clean tungsten (110) surface, tetraisopropoxohafnium adsorbed on a full inhibitor layer of acetylacetone (enol) (bound by Hacac → C5H7O2* + ½ H2; 2.7 per nm²), less one molecule per cell,, A = 1.48 nm² per cell by r2SCAN+rVV10 (remark: not checked against measurements) -> adsorption energy for molecular (undissociated) adsorption, negative if favorable -1.38 eV
the gas-phase ion-pair formation e⁻ + BH2(OH2) → BH(OH2)⁺ + H⁻ + e⁻ by PBE0-D3(BJ)//ωB97X-D3(BJ) (remark: not checked against measurements; the neutral has a lower form) -> thermochemical threshold E_th(0 K) 9.76 eV
a-InGaZnO4 cooled at a rate of 270 × 10¹² K/s, In atom (with a share of the trapped electrons; neighbours O at 2.08, 2.11 and 2.21 Å; nearest metal Ga at 2.74 Å; 1.24 Å from the defect) at an O vacancy (charge 0; the missing O was bonded to 1 In, 2 Ga and 1 Zn; nearest metals In at 1.2 Å, Ga at 1.7 Å, Ga at 2.3 Å, Zn at 2.6 Å and In at 3.6 Å) by LAK ΔSCF on r2SCAN geometries (remark: not checked against measurements; a learned potential made the glass) -> In 3d core-level binding energy shift relative to the In average in the defect-free film -0.20 eV
dissociative electron ionisation of an isolated CFI2 molecule into CI2⁺, atomic fluorine and 2 outgoing electrons by B2GP-PLYP-D3(BJ)//ωB97X-D3(BJ) (remark: not checked against measurements) -> thermochemical threshold E_th(0 K) 12.28 eV
indium zinc oxide (amorphous, 1 In per 3 Zn), Zn atom (bonded to 4 O at 1.97 to 2.04 Å), pristine, quenched model 1 by LAK on r2SCAN geometries (remark: such values missed their lab check; a learned potential made the glass; the sign means little, as η is near 1) -> ⁶⁷Zn quadrupolar coupling constant C_Q 14.3 MHz
gas-phase reaction MoO2Cl2 + C6H5OH → MoO2(OC6H5)Cl + HCl, second reactant: a molecular model of a phenolic hydroxyl; surface modeled: an oxidised carbon mask, or a resist by PBE0-D3(BJ)//ωB97X-D3(BJ) (remark: not checked against measurements) -> activation enthalpy at 298 K relative to the separated reactants on the singlet surface 37.2 kJ/mol
gaseous Mo(NtBu)2H, name: bis(tert-butylimido)hydridomolybdenum by ωB97M-V//ωB97X-D3(BJ) (remark: a ground state's spin is unsure; spin-contaminated; lacks the spin-orbit correction) -> ΔE for anion relaxation from the neutral equilibrium structure -0.40 eV
Ru_Al at the Σ5 (310)[001] STGB of CsCl-type RhAl, A = 0.84 nm² per solute by RPBE (remark: not checked against measurements; a lower, rearranged form isn't counted) -> ΔE_seg for the lowest-energy segregation site, bulk RhAl substitutional reference (negative = attractive) -1.10 eV
the reaction Ru(chd)(CO)3* + O* → Ru(cyclo[CH2CHCHCHCHCH])(CO)3* + OH* on Ru(0001) precovered with 5.0 O per nm², 1.59 nm² cell, chd: 1,3-cyclohexadiene by harmonic transition-state theory on rev-vdW-DF2 (remark: this method missed its lab check on clean surfaces' barriers; may be too fast, as any rise to the separated fragments isn't counted) -> log10 of the site-normalized forward rate constant in s⁻¹ at unit coverages, 200 °C 0.7, log10 of the site-normalized forward rate constant in s⁻¹ at unit coverages, 300 °C 3.1, log10 of the site-normalized forward rate constant in s⁻¹ at unit coverages, 400 °C 4.8
titanium trialuminide (space group I4/mmm), unsupported Ø 0.65 nm nanowire with [100] axial orientation, made, D022 structure, 8 atoms per repeat, as Al6Ti2 by r2SCAN meta-GGA (remark: this method missed its lab check on elements' work functions; magnetic here, unlike the bulk, perhaps spuriously) -> WF 4.11 eV
an As dangling bond (backed by one Al, one Ga and one In) near the interface of Al2O3 on As-terminated In0.5Ga0.5As(001), 1.1 Å into the In0.5Ga0.5As from interface 1, the upper As-terminated (001) face of In0.5Ga0.5As against Al2O3, total charge +1, reaction: As-H → bare As + H in a nearby bond by r2SCAN meta-GGA (remark: one path at one site in one model; the bonds that change differ from those named; may include a change elsewhere in the stack; not checked against measurements) -> energy of the transition state relative to the neutral passivated site alone and a hole at the valence edge of In0.5Ga0.5As 1.41 eV, energy of the final state relative to the neutral passivated site alone and a hole at the valence edge of In0.5Ga0.5As 0.81 eV
breakdown of (CH3)2NNH2 already adsorbed on rhodium (111) into N(CH3)2* and NH2* by rev-vdW-DF2 (remark: not checked against measurements) -> reaction energy with each species adsorbed separately -1.04 eV